Relaxed structures from a DFT study of these cases:
- an O vacancy with added H near the interface of Hf0.5Zr0.5O2/SiO2 on Si(001)
- an O vacancy near the interface of Hf0.5Zr0.5O2/SiO2 on Si(001)

They can include metastable forms and reference structures, such as a clean host or a free molecule. Learned potentials proposed many of the starting structures, and made any amorphous part.

A periodic cell (H5Hf17O129Si122Zr16, charge +1, net moment 2 μB), relaxed in r2SCAN:
289
Lattice="10.8885 0 0 0 10.8885 0 1.0861 -0.355 38.0228" pbc="T T T"
O 2.859 2.737 0.126
O 8.325 8.117 0.202
Si 4.03 3.869 0.293
Si 9.458 9.283 0.292
Si 1.594 1.744 0.407
Si 2.005 7.063 0.4
Si 4.11 9.396 0.434
Si 7.203 6.98 0.507
Si 7.507 1.807 0.581
Si 9.18 3.579 0.613
Si 2.822 0.058 1.615
Si 0.238 8.152 1.561
Si 8.47 0.023 1.732
Si 5.667 2.784 1.66
Si 3.021 5.463 1.734
Si 8.305 5.385 1.803
Si 5.633 8.194 1.756
Si 0.102 2.759 1.855
Si 4.267 1.375 2.983
Si 9.782 6.787 3.008
Si 1.532 9.531 3.008
Si 1.558 4.148 3.081
Si 4.343 6.797 3.139
Si 7.031 9.566 3.065
Si 9.784 1.29 3.202
Si 6.925 4.099 3.166
Si 5.619 0.016 4.394
Si 2.923 2.726 4.388
Si 8.344 2.695 4.448
Si 2.908 8.179 4.394
Si 8.399 8.152 4.382
Si 0.206 5.476 4.451
Si 5.64 5.453 4.545
Si 0.251 10.825 4.504
Si 6.977 1.346 5.79
Si 1.603 1.354 5.801
Si 4.248 4.062 5.814
Si 9.727 4.073 5.787
Si 1.565 6.829 5.79
Si 7.054 6.818 5.817
Si 4.279 9.525 5.775
Si 9.732 9.479 5.808
Si 8.353 -0.028 7.122
Si 0.204 2.702 7.143
Si 2.899 5.446 7.144
Si 5.652 8.166 7.149
Si 2.942 -0.008 7.174
Si 5.63 2.705 7.152
Si 8.384 5.425 7.177
Si 11.089 8.135 7.176
Si 4.307 1.349 8.537
Si 9.71 1.327 8.488
Si 6.995 4.05 8.516
Si 1.554 4.083 8.503
Si 4.284 6.778 8.501
Si 9.741 6.775 8.55
Si 1.563 9.5 8.518
Si 7.019 9.519 8.514
Si 11.046 -0.053 9.851
Si 5.682 -0.01 9.883
Si 2.939 2.744 9.85
Si 8.342 2.663 9.869
Si 5.631 5.407 9.871
Si 11.086 5.4 9.901
Si 2.939 8.139 9.873
Si 8.362 8.147 9.882
Si 1.55 1.344 11.103
Si 9.685 4.026 11.22
Si 1.573 6.772 11.234
Si 6.982 6.778 11.215
Si 4.341 9.496 11.21
Si 7.02 1.314 11.307
Si 4.3 4.058 11.285
Si 9.695 9.497 11.285
Si 2.947 0.034 12.425
Si 11.06 2.608 12.492
Si 8.316 5.408 12.563
Si 2.945 5.457 12.624
Si 5.681 8.138 12.627
Si 11.09 8.119 12.592
Si 8.32 -0.085 12.724
Si 5.657 2.677 12.67
Si 1.532 3.993 13.786
Si 1.653 9.539 13.768
Si 9.706 6.739 13.924
Si 4.274 1.248 13.95
Si 9.775 1.26 13.983
Si 6.99 4.083 14.027
Si 4.263 6.861 14.026
Si 6.992 9.421 14.173
Si 2.627 2.432 15.11
Si 10.9 5.131 15.111
Si 0.556 0.095 15.215
Si 8.693 2.934 15.189
Si 3.287 8.684 15.204
Si 5.822 5.714 15.33
Si 5.082 10.33 15.259
Si 8.218 7.757 15.45
O 1.549 1.32 15.629
O 9.798 4.04 15.748
O 7.031 6.698 15.846
H 0.755 5.797 16.206
O 8.055 2.18 16.508
O 3.06 3.133 16.519
H 5.343 -0.132 16.666
O 5.005 5.332 16.704
O 2.503 8.474 16.667
O 11.284 10.181 16.651
O 8.98 8.014 16.905
Si 1.385 9.249 17.558
Si 7.687 2.661 17.987
Si 2.473 3.256 18.016
O 6.318 3.515 17.992
O 0.937 3.855 18.005
Si 5.143 4.62 18.133
O 10.025 5.855 18.121
Si 9.822 7.463 18.17
O 11.268 8.186 18.283
O 8.997 3.494 18.559
Si 10.414 4.37 18.641
O 3.678 4.151 18.691
O 2.215 10.092 18.683
O 2.412 1.839 18.765
O 7.315 1.433 18.939
O 5.761 5.618 19.272
Si 2.086 0.524 19.629
O 8.983 7.764 19.565
O 6.36 10.038 19.948
O 11.385 0.536 20.019
H 8.139 4.203 20.001
O 8.91 -0.167 20.099
Si 7.385 0.404 20.162
O 10.677 4.399 20.238
O 7.818 4.617 20.831
Si 6.293 5.31 20.759
Si 10.266 -0.135 20.921
O 2.946 0.532 20.987
Si 9.169 8.085 21.124
O 10.45 9.114 21.311
Hf 5.9 8.829 21.398
O 5.304 4.265 21.507
O 6.451 6.738 21.485
O 7.23 1.071 21.611
O 3.221 5.802 21.784
O 4.044 8.273 21.88
Zr 10.03 4.657 22.035
O 9.397 6.748 22.041
O 7.908 8.717 21.986
O 2.895 3.18 22.234
Si 3.904 4.422 22.288
O 1.449 7.731 22.291
O 10.391 0.353 22.447
Si 2.942 7.238 22.468
O 5.34 10.347 22.62
Hf 3.209 1.139 22.888
O 11.537 4.997 23.189
Zr 11.546 9.301 23.333
Zr 7.68 6.808 23.424
O 2.463 10.008 23.372
Hf 6.666 0.881 23.531
O 5.069 2.029 23.464
O 1.471 1.802 23.674
O 6.563 5.155 23.824
O 8.43 2.11 23.92
O 3.917 4.621 23.947
O 8.971 5.025 23.956
O 5.903 7.738 23.991
Hf 10.391 1.614 24.137
O 3.36 7.284 24.118
Zr 4.425 9.304 24.209
Hf 1.919 3.755 24.302
O 11.521 7.895 24.814
O 8.822 7.592 24.867
O 6.266 10.221 24.916
O 10.719 10.643 24.865
O 3.735 0.417 24.986
Zr 7.535 3.699 25.04
Hf 5.089 6.027 25.019
Zr 10.521 6.058 24.952
O 10.998 3.23 25.328
O 6.634 1.765 25.514
Zr 4.532 2.348 25.581
O 1.481 5.548 25.608
O 5.644 4.148 25.948
O 2.673 3.079 26.07
Hf 2.233 7.401 26.15
O 3.758 8.892 26.126
O 6.76 6.407 26.314
O 3.871 6.156 26.588
O 8.619 9.872 26.597
Zr 6.773 -0.136 26.815
O 9.808 6.082 26.753
O 1.452 0.874 26.928
O 8.039 3.852 26.928
Hf 8.319 7.732 26.891
Hf 10.533 10.496 26.92
O 1.303 9.204 26.976
Zr 3.044 10.616 26.999
O 9.925 1.555 27.052
O 4.748 0.958 27.324
Hf 0.944 2.821 27.296
O 6.549 8.877 27.627
Zr 6.526 5.036 27.913
O 9.982 8.05 28.128
O 7.291 1.242 28.224
O 1.994 6.994 28.169
O 10.381 4.018 28.301
Hf 8.883 2.585 28.446
O 4.916 3.798 28.479
O 2.228 3.891 28.455
Zr 3.423 5.551 28.614
O 8.017 6.31 28.611
Hf 9.937 5.947 28.899
O 5.268 6.497 28.93
O 2.778 9.852 28.971
O 10.621 10.438 28.974
Zr 0.86 8.601 29.098
Zr 5.605 2.007 29.217
O 0.917 1.961 29.412
O 7.314 3.578 29.436
Hf 5.811 8.419 29.475
O 5.444 10.561 29.683
O 3.743 1.6 29.917
O 11.095 7.006 30.216
O 9.261 1.976 30.339
Hf 2.358 3.039 30.312
O 2.985 5.163 30.495
O 7.416 8.277 30.466
Hf 3.67 10.464 30.603
Zr 10.898 0.584 30.701
O 9.538 4.788 30.826
O 4.44 8.565 30.969
O 0.893 9.447 31.009
O 5.829 2.625 31.291
Zr 7.91 3.336 31.483
O 1.988 0.96 31.666
O 1.034 3.782 31.716
Si 7.721 8.489 32.039
Si 10.566 4.6 32.055
O 7.072 5.04 32.148
O 3.475 3.412 32.19
O 2.402 7.292 32.347
O 9.183 7.933 32.31
Hf 11.172 7.951 32.273
O 9.873 0.216 32.392
O 7.464 10.043 32.377
Si 4.841 2.67 32.595
Zr 2.519 5.254 32.585
O 7.769 1.789 32.705
O 11.222 5.899 32.74
O 3.209 9.911 32.762
O 4.304 1.159 32.925
O 6.509 7.686 32.86
Si 8.386 0.336 33.016
Si 2.772 0.554 33.062
O 9.753 3.667 33.143
O 4.737 6.032 33.052
Hf 4.062 8.034 33.056
Si 6.384 6.032 33.193
O 5.447 3.379 33.93
O 11.197 8.806 34.049
O 1.941 0.852 34.374
O 2.446 5.279 34.533
O 8.235 0.135 34.628
O 7.2 5.905 34.594
Si 9.982 3.499 34.811
O 3.418 7.696 34.908
O 11.511 2.942 35.135
O 8.786 2.567 35.331
O 9.263 7.526 35.338
O 3.487 2.606 35.396
O 9.647 4.973 35.365
Si 1.959 2.016 35.519
Si 5.113 2.864 35.465
Si 10.752 8.208 35.477
O 6.195 1.635 35.61
Si 8.494 6.118 35.57
Si 2.451 6.536 35.557
Si 7.805 1.306 35.656
O 11.829 7.054 35.828
O 5.434 3.862 36.712
O 10.801 9.28 36.721
O 1.868 1.312 36.973
O 2.872 5.937 37.003
O 8.162 0.828 37.143
O 7.867 6.029 37.062
H 5.849 9.607 37.244
H 10.741 3.636 37.299
O 4.111 7.906 37.982

A periodic cell (H5Hf17O129Si122Zr16, charge +1), relaxed in r2SCAN:
289
Lattice="10.8885 0 0 0 10.8885 0 1.0861 -0.355 38.0228" pbc="T T T"
O 2.867 2.749 0.114
O 8.329 8.128 0.172
Si 4.047 3.872 0.283
Si 9.472 9.284 0.263
Si 1.61 1.749 0.405
Si 2.018 7.067 0.389
Si 4.113 9.406 0.422
Si 7.217 6.983 0.483
Si 7.523 1.815 0.57
Si 9.192 3.594 0.601
Si 0.248 8.162 1.548
Si 2.835 0.07 1.615
Si 8.49 0.033 1.716
Si 5.682 2.794 1.652
Si 3.04 5.475 1.725
Si 5.644 8.204 1.736
Si 0.114 2.777 1.843
Si 8.318 5.4 1.794
Si 4.276 1.396 2.982
Si 9.788 6.81 3.003
Si 1.535 9.549 3.003
Si 7.039 9.585 3.049
Si 1.566 4.17 3.073
Si 4.352 6.819 3.132
Si 9.792 1.311 3.192
Si 6.933 4.119 3.159
Si 5.632 0.04 4.389
Si 8.354 2.72 4.443
Si 2.931 2.753 4.385
Si 0.217 5.502 4.447
Si 2.917 8.204 4.391
Si 8.405 8.18 4.378
Si 0.258 -0.036 4.5
Si 5.65 5.48 4.54
Si 1.606 1.387 5.8
Si 6.983 1.378 5.79
Si 4.252 4.098 5.813
Si 9.733 4.106 5.786
Si 1.569 6.861 5.792
Si 7.057 6.851 5.816
Si 9.734 9.514 5.806
Si 4.285 9.558 5.774
Si 8.358 0.01 7.128
Si 0.21 2.741 7.147
Si 2.908 5.486 7.149
Si 2.948 0.031 7.174
Si 5.635 2.743 7.15
Si 8.39 5.463 7.178
Si 5.658 8.204 7.152
Si 11.091 8.174 7.177
Si 4.309 1.395 8.54
Si 9.71 1.374 8.495
Si 1.556 4.129 8.51
Si 6.993 4.097 8.517
Si 4.287 6.825 8.513
Si 1.564 9.543 8.519
Si 7.02 9.562 8.523
Si 9.738 6.824 8.554
Si 5.682 0.037 9.891
Si 11.049 -0.007 9.855
Si 8.337 2.717 9.874
Si 2.948 2.798 9.859
Si 5.639 5.459 9.885
Si 11.088 5.456 9.904
Si 2.941 8.193 9.883
Si 8.359 8.192 9.901
Si 1.555 1.395 11.102
Si 9.672 4.097 11.218
Si 1.57 6.832 11.245
Si 4.339 9.554 11.229
Si 7.012 1.37 11.314
Si 4.305 4.12 11.302
Si 6.976 6.833 11.25
Si 9.695 9.551 11.296
Si 2.95 0.099 12.444
Si 11.052 2.674 12.461
Si 2.947 5.528 12.639
Si 8.324 5.471 12.601
Si 11.095 8.184 12.612
Si 8.313 -0.026 12.729
Si 5.66 2.738 12.69
Si 5.664 8.197 12.665
Si 1.512 4.056 13.757
Si 1.647 9.618 13.79
Si 4.261 1.329 13.978
Si 9.771 1.344 13.953
Si 9.713 6.823 13.966
Si 6.994 4.136 14.061
Si 4.225 6.944 14.083
Si 6.985 9.494 14.197
Si 2.589 2.518 15.113
Si 10.918 5.199 15.119
Si 0.524 0.188 15.204
Si 8.722 2.994 15.214
Si 5.813 5.777 15.336
Si 3.257 8.801 15.279
Si 5.08 10.417 15.286
Si 8.211 7.837 15.495
O 1.538 1.388 15.665
O 9.83 4.103 15.758
O 7.022 6.766 15.819
H 0.795 5.822 16.227
O 8.186 2.204 16.548
O 2.981 3.333 16.474
O 11.148 10.251 16.608
H 5.357 -0.039 16.688
O 5.048 5.415 16.742
O 2.476 8.71 16.76
O 8.89 8.051 16.994
Si 1.236 9.383 17.589
O 6.455 3.585 17.894
Si 7.806 2.712 18.024
Si 2.558 3.363 18.024
Si 5.271 4.656 18.135
O 1.045 4.004 18.235
O 10.012 5.9 18.165
Si 9.758 7.51 18.251
O 11.206 8.224 18.259
O 9.166 3.451 18.613
O 2.592 1.892 18.651
O 3.803 4.191 18.69
Si 10.44 4.448 18.706
O 1.841 10.282 18.793
O 7.336 1.492 18.94
O 5.905 5.58 19.314
Si 1.978 0.77 19.634
O 8.973 7.77 19.673
O 6.632 10.069 19.986
Si 7.515 0.541 20.217
O 11.446 1.329 20.154
O 9.104 0.312 20.394
O 10.638 4.597 20.385
H 0.596 4.958 20.686
Si 6.314 5.206 20.831
O 2.941 0.578 20.925
O 7.741 4.491 21.138
Si 10.167 1.322 21.171
Si 9.188 8.006 21.265
Hf 5.961 8.798 21.298
O 5.209 4.181 21.462
O 6.331 6.678 21.52
O 7.059 1.25 21.607
O 10.336 9.027 21.593
O 3.139 5.748 21.732
O 4.096 8.232 21.916
Zr 9.413 4.008 22.12
O 9.324 6.608 22.13
O 7.816 8.599 22.061
O 2.792 3.149 22.244
O 1.465 7.677 22.238
Si 3.837 4.376 22.253
Si 2.949 7.203 22.424
O 10.603 0.488 22.558
O 5.37 10.292 22.566
Hf 3.105 1.044 22.817
O 11.154 4.564 23.114
Zr 11.487 9.309 23.167
O 2.508 9.989 23.274
Zr 7.582 6.698 23.351
Hf 6.553 0.864 23.457
O 4.884 1.945 23.55
O 1.513 1.769 23.803
O 8.655 2.372 23.754
O 6.432 5.043 23.822
O 3.83 4.594 23.905
O 8.812 4.961 23.995
O 3.33 7.218 24.083
O 5.855 7.649 24.102
Zr 4.403 9.213 24.134
Hf 1.815 3.805 24.215
Hf 10.464 1.478 24.367
Zr 10.456 6.082 24.674
O 11.479 7.88 24.719
O 8.743 7.518 24.806
O 6.217 10.204 24.882
O 10.697 10.477 24.894
Hf 5.031 5.947 25.015
O 3.694 0.328 25.055
Zr 7.511 3.707 25.066
O 1.43 5.524 25.342
O 6.739 1.733 25.379
O 11.078 3.155 25.427
Zr 4.584 2.219 25.7
O 2.759 2.98 25.928
O 5.588 4.022 25.984
Hf 2.155 7.332 26.049
O 3.719 8.777 26.062
O 6.762 6.238 26.321
O 8.591 9.745 26.527
O 9.868 6.032 26.586
O 3.772 6.063 26.557
Hf 8.334 7.594 26.798
Zr 6.795 10.618 26.771
O 1.443 0.755 26.905
O 9.893 1.401 26.91
Hf 10.501 10.297 26.925
Zr 3.037 10.486 26.942
O 8.039 3.762 26.96
O 1.335 9.112 26.954
O 4.787 0.903 27.311
Hf 1.026 2.704 27.272
O 6.523 8.78 27.582
Zr 6.563 4.94 27.965
O 10.029 8.043 27.987
O 1.86 6.82 28.083
O 7.31 1.141 28.167
O 10.438 3.9 28.226
Hf 8.924 2.459 28.381
O 2.337 3.768 28.373
O 4.966 3.702 28.537
Zr 3.417 5.496 28.563
O 8.124 6.199 28.563
Hf 10.053 5.861 28.741
O 5.275 6.427 28.901
O 2.828 9.71 28.94
O 10.653 10.368 28.973
Zr 0.893 8.523 29.071
Zr 5.668 1.897 29.256
O 0.974 1.888 29.393
O 7.38 3.455 29.43
Hf 5.823 8.359 29.456
O 5.464 10.49 29.677
O 3.78 1.51 29.91
O 11.063 6.964 30.154
O 9.311 1.863 30.284
Hf 2.415 2.977 30.282
O 2.913 5.12 30.436
O 7.441 8.221 30.427
Hf 3.663 10.378 30.583
Zr 10.942 0.521 30.693
O 9.621 4.674 30.761
O 4.464 8.493 30.953
O 0.971 9.374 30.983
O 5.898 2.529 31.296
Zr 7.99 3.274 31.457
O 2.04 0.891 31.657
O 1.098 3.671 31.726
Si 10.631 4.516 32.005
Si 7.76 8.427 32.001
O 3.567 3.39 32.115
O 7.114 4.972 32.11
Hf 11.207 7.884 32.242
O 2.446 7.235 32.33
O 9.22 7.869 32.272
O 9.929 0.138 32.387
O 7.516 9.98 32.356
Si 4.898 2.622 32.587
Zr 2.572 5.196 32.568
O 7.849 1.729 32.678
O 11.281 5.83 32.668
O 6.548 7.621 32.82
O 3.272 9.864 32.755
Si 8.439 0.27 33.007
O 4.336 1.136 32.955
O 4.776 5.972 33.021
Hf 4.105 7.977 33.044
Si 2.821 0.504 33.063
O 9.794 3.624 33.112
Si 6.427 5.966 33.157
O 5.485 3.354 33.917
O 11.227 8.749 34.01
O 1.977 0.805 34.367
O 2.47 5.241 34.515
O 8.261 0.089 34.62
O 7.237 5.851 34.562
Si 10.017 3.461 34.784
O 3.453 7.648 34.889
O 11.543 2.904 35.11
O 8.817 2.53 35.294
O 9.68 4.937 35.334
O 9.291 7.49 35.304
O 3.516 2.577 35.375
Si 10.778 8.174 35.45
Si 1.99 1.98 35.505
Si 5.143 2.837 35.453
Si 8.525 6.08 35.545
Si 2.476 6.499 35.543
Si 7.834 1.275 35.638
O 6.224 1.607 35.59
O 11.855 7.02 35.804
O 5.46 3.841 36.695
O 10.825 9.256 36.684
O 1.894 1.293 36.965
O 2.896 5.922 36.995
O 7.899 6.01 37.038
O 8.188 0.822 37.132
H 5.845 9.622 37.23
H 10.749 3.648 37.283
O 4.112 7.919 37.963

A periodic cell (H5Hf17O129Si122Zr16, charge +1), relaxed in r2SCAN:
289
Lattice="10.8885 0 0 0 10.8885 0 1.0861 -0.355 38.0228" pbc="T T T"
O 2.852 2.747 0.122
O 8.314 8.127 0.18
Si 4.034 3.867 0.287
Si 9.461 9.278 0.27
Si 1.598 1.743 0.413
Si 2.006 7.06 0.394
Si 4.098 9.401 0.416
Si 7.206 6.978 0.493
Si 7.513 1.81 0.576
Si 9.18 3.59 0.601
Si 0.237 8.157 1.55
Si 2.824 0.065 1.615
Si 8.481 0.03 1.72
Si 5.67 2.79 1.652
Si 3.03 5.472 1.728
Si 5.63 8.204 1.733
Si 0.101 2.775 1.845
Si 8.308 5.396 1.798
Si 4.263 1.394 2.979
Si 9.776 6.808 3.004
Si 1.522 9.548 3.001
Si 7.023 9.584 3.045
Si 1.552 4.171 3.071
Si 4.339 6.822 3.131
Si 9.779 1.312 3.194
Si 6.919 4.119 3.158
Si 5.618 0.04 4.384
Si 8.339 2.722 4.441
Si 2.916 2.753 4.379
Si 0.204 5.503 4.444
Si 2.902 8.205 4.388
Si 8.39 8.181 4.372
Si 0.246 -0.036 4.497
Si 5.636 5.482 4.536
Si 1.591 1.39 5.793
Si 6.966 1.381 5.783
Si 4.235 4.101 5.803
Si 9.717 4.109 5.78
Si 1.553 6.864 5.785
Si 7.042 6.854 5.81
Si 9.717 9.517 5.798
Si 4.269 9.562 5.768
Si 8.342 0.015 7.117
Si 5.617 2.748 7.14
Si 11.083 2.745 7.137
Si 2.891 5.49 7.139
Si 5.642 8.208 7.143
Si 2.932 0.036 7.166
Si 8.374 5.468 7.169
Si 11.074 8.178 7.166
Si 4.29 1.404 8.529
Si 9.693 1.38 8.482
Si 1.538 4.136 8.497
Si 6.974 4.104 8.504
Si 4.268 6.831 8.499
Si 9.72 6.83 8.543
Si 1.545 9.55 8.506
Si 7.002 9.57 8.51
Si 11.03 -0.001 9.84
Si 2.926 2.806 9.846
Si 5.664 0.047 9.874
Si 8.32 2.726 9.857
Si 5.619 5.467 9.869
Si 11.071 5.464 9.89
Si 2.921 8.2 9.866
Si 8.341 8.202 9.885
Si 1.531 1.403 11.087
Si 9.653 4.106 11.2
Si 1.55 6.842 11.23
Si 6.954 6.845 11.228
Si 4.316 9.564 11.205
Si 6.995 1.381 11.294
Si 4.281 4.132 11.284
Si 9.677 9.559 11.281
Si 2.927 0.106 12.423
Si 11.027 2.682 12.446
Si 2.926 5.541 12.623
Si 8.306 5.489 12.573
Si 5.64 8.213 12.637
Si 11.075 8.192 12.598
Si 8.294 -0.015 12.708
Si 5.64 2.751 12.662
Si 1.489 4.066 13.736
Si 1.623 9.63 13.775
Si 4.245 1.339 13.945
Si 9.743 1.356 13.942
Si 9.687 6.833 13.949
Si 6.968 4.159 14.023
Si 4.203 6.967 14.058
Si 6.96 9.507 14.165
Si 2.58 2.528 15.078
Si 10.89 5.203 15.097
Si 0.504 0.207 15.187
Si 8.679 3.012 15.181
Si 5.795 5.802 15.301
Si 3.24 8.825 15.262
Si 5.064 10.436 15.26
Si 8.182 7.863 15.466
O 1.525 1.405 15.631
O 9.794 4.108 15.736
O 7.004 6.782 15.811
H 0.785 5.834 16.184
O 2.994 3.32 16.443
O 8.084 2.235 16.506
O 11.141 10.289 16.601
H 5.345 -0.018 16.66
O 5.008 5.423 16.688
O 2.472 8.749 16.75
O 8.862 8.133 16.954
Si 1.233 9.422 17.58
O 6.306 3.559 17.932
Si 7.691 2.725 17.977
Si 2.477 3.377 17.969
O 0.925 3.936 18.049
O 9.963 5.951 18.023
Si 5.151 4.684 18.096
Si 9.744 7.556 18.188
O 11.192 8.26 18.228
O 2.59 1.928 18.643
O 8.988 3.596 18.556
O 3.671 4.278 18.648
Si 10.393 4.507 18.611
O 1.834 10.316 18.789
O 7.34 1.52 18.96
O 5.786 5.638 19.261
Si 1.978 0.808 19.629
O 8.97 7.803 19.627
H 8.128 4.229 19.914
O 6.675 10.116 20.048
O 11.436 1.387 20.106
O 10.628 4.677 20.207
Si 7.502 0.626 20.288
O 9.094 0.436 20.501
Si 6.269 5.258 20.745
O 7.773 4.514 20.791
O 2.921 0.604 20.934
Si 10.244 1.382 21.217
Si 9.202 8.01 21.217
Hf 6.011 8.826 21.341
O 5.291 4.18 21.466
O 6.41 6.665 21.505
O 10.374 8.972 21.607
O 6.99 1.324 21.654
O 3.267 5.768 21.729
Zr 9.873 4.409 21.937
O 4.16 8.245 21.933
O 9.295 6.553 22.011
O 7.873 8.584 22.081
O 1.549 7.692 22.229
O 2.879 3.144 22.257
Si 3.905 4.379 22.258
Si 3.024 7.202 22.433
O 10.761 0.441 22.502
O 5.423 10.299 22.612
Hf 3.182 1.044 22.829
O 11.391 4.743 23.131
Zr 0.667 9.267 23.172
O 2.571 9.987 23.313
Zr 7.647 6.698 23.395
Hf 6.624 0.875 23.55
O 4.94 1.956 23.637
O 1.606 1.777 23.819
O 6.537 5.037 23.817
O 3.895 4.604 23.91
O 8.938 4.88 23.933
O 8.509 2.005 23.977
O 3.385 7.214 24.099
O 5.919 7.636 24.088
Zr 4.456 9.219 24.172
Hf 10.483 1.468 24.251
Hf 1.924 3.78 24.268
O 11.527 7.813 24.73
Zr 10.501 6.004 24.835
O 8.814 7.458 24.854
O 6.288 10.165 24.918
O 10.729 10.505 24.879
Hf 5.096 5.934 25.023
O 3.755 0.318 25.112
Zr 7.57 3.628 25.053
O 11.072 3.155 25.367
O 1.486 5.476 25.483
O 6.672 1.69 25.554
Zr 4.625 2.194 25.802
O 5.654 4.03 25.942
O 2.78 2.989 25.979
Hf 2.217 7.318 26.072
O 3.768 8.764 26.097
O 6.791 6.25 26.337
O 3.845 6.043 26.566
O 8.655 9.723 26.59
O 9.864 5.974 26.687
Zr 6.843 10.603 26.814
O 1.488 0.762 26.922
O 8.07 3.735 26.949
Hf 8.357 7.577 26.868
Hf 10.558 10.358 26.926
O 9.957 1.432 27.003
O 1.335 9.095 26.963
Zr 3.062 10.461 26.984
Hf 1.002 2.705 27.266
O 4.798 0.834 27.392
O 6.565 8.752 27.623
Zr 6.564 4.903 27.937
O 1.961 6.851 28.116
O 10.028 7.937 28.101
O 7.347 1.104 28.228
O 10.442 3.892 28.274
Hf 8.934 2.458 28.435
O 4.979 3.606 28.441
O 2.315 3.748 28.404
Zr 3.424 5.459 28.571
O 8.086 6.17 28.602
Hf 10.013 5.832 28.852
O 5.288 6.366 28.921
O 2.824 9.7 28.972
O 10.656 10.328 28.977
Zr 0.897 8.486 29.094
Zr 5.677 1.855 29.276
O 0.966 1.853 29.411
O 7.369 3.445 29.447
Hf 5.829 8.303 29.476
O 5.482 10.449 29.718
O 3.788 1.484 29.941
O 11.129 6.903 30.204
O 9.313 1.862 30.332
Hf 2.407 2.937 30.3
O 2.98 5.065 30.457
O 7.439 8.175 30.457
Hf 3.683 10.349 30.608
Zr 10.941 0.485 30.706
O 9.597 4.678 30.796
O 4.464 8.45 30.968
O 0.946 9.345 31.003
O 5.878 2.528 31.312
Zr 7.969 3.248 31.486
O 2.03 0.86 31.674
O 1.082 3.67 31.716
Si 10.617 4.501 32.032
Si 7.76 8.393 32.028
O 7.113 4.953 32.136
O 3.527 3.336 32.166
O 2.441 7.202 32.344
O 9.22 7.831 32.29
Hf 11.21 7.854 32.266
O 9.922 0.122 32.403
O 7.517 9.947 32.375
Si 4.881 2.591 32.606
Zr 2.562 5.165 32.578
O 7.822 1.696 32.695
O 11.268 5.801 32.718
O 6.544 7.596 32.85
O 3.264 9.83 32.768
Si 8.431 0.243 33.023
O 4.338 1.092 32.962
O 4.771 5.942 33.041
Si 2.815 0.471 33.076
O 9.782 3.592 33.125
Hf 4.103 7.944 33.056
Si 6.42 5.941 33.182
O 5.479 3.324 33.93
O 11.226 8.734 34.027
O 1.975 0.776 34.382
O 2.471 5.215 34.528
O 8.254 0.065 34.636
O 7.23 5.824 34.586
Si 10.007 3.436 34.798
O 3.447 7.624 34.902
O 11.535 2.877 35.117
O 8.806 2.508 35.307
O 9.674 4.913 35.346
O 9.288 7.467 35.317
O 3.509 2.552 35.386
Si 1.983 1.956 35.513
Si 5.134 2.815 35.466
Si 10.775 8.154 35.462
O 6.214 1.584 35.609
Si 8.522 6.058 35.56
Si 2.47 6.475 35.552
Si 7.824 1.252 35.651
O 11.849 6.998 35.814
O 5.45 3.828 36.7
O 10.82 9.241 36.691
O 1.882 1.276 36.975
O 2.888 5.902 37.007
O 8.179 0.802 37.145
O 7.896 5.992 37.052
H 5.827 9.617 37.224
H 10.739 3.646 37.284
O 4.096 7.914 37.962
